{"compound": "PdCs2I4", "space_group": "P4/mmm", "method": "r2SCAN+rVV10", "average volume per atom [A^3/atom]": 49.0}